Calculated properties

Sb2Te3, recoiling Te atom, tetradymite structure, bonded to 6 Sb, 140-atom cell at 0 K, at r2SCAN+rVV10's lattice, kicked along [0.66 -1 0.34 -0.02], 48° from pointing at a bonded neighbour, on a line that passes 0.9 Å from the Te atom 4.2 Å ahead, one trajectory after a recoil of 15.7 eV by r2SCAN molecular dynamics → time at which the potential energy reaches its maximum 253.5 fs, displacement of the primary knock-on atom from its lattice site at maximum potential energy 3.18 Å, Sb–Sb distance of closest approach in the simulation cell 2.76 Å, d_min(Sb–Te) reached in the cell 2.43 Å, Te–Te distance of closest approach in the simulation cell 2.26 Å